| formula | symmetry | functional | wavelength at the reflectance minimum [nm] | dip reflectance [%] |
|---|---|---|---|---|
| Rh3LaB2 | P6/mmm | r2SCAN meta-GGA | 480 | 42 |
| Zn8Au6Sc | R-3 | r2SCAN meta-GGA | 650 | 56 |
| WRhPd | Cmcm | r2SCAN meta-GGA | 470 | 57 |
| Ga2Ir3Ti2 | R-3m | r2SCAN meta-GGA | 520 | 46 |
| Ni9Nb2Mg | P4/mmm | r2SCAN meta-GGA | 570 | 63 |
| BiPd4Ba2Sb3 | P-4m2 | r2SCAN+rVV10 | 480 | 22 |
| ZnCoSc2C | P4/mmm | r2SCAN meta-GGA | 620 | 40 |
| Pt2RhGe4 | R-3m | r2SCAN meta-GGA | 580 | 46 |
| AuAgYbSi2 | I-4m2 | r2SCAN meta-GGA | 420 | 42 |
| Ga2Rh2SrB | P4/mmm | r2SCAN meta-GGA | 600 | 36 |
| AuGeTe3 | C2/m | r2SCAN+rVV10 | 400 | 35 |
| LaPt2Zn4 | P42/mnm | r2SCAN meta-GGA | 720 | 58 |
| In2Cu4MnSc | P4/mmm | r2SCAN meta-GGA | 440 | 39 |
| SrMg6In2 | P4/mmm | r2SCAN meta-GGA | 490 | 71 |
| Sr2YZrAs4 | P2/m | r2SCAN+rVV10 | 400 | 22 |
| Zn12Lu | I4/mmm | r2SCAN meta-GGA | 660 | 60 |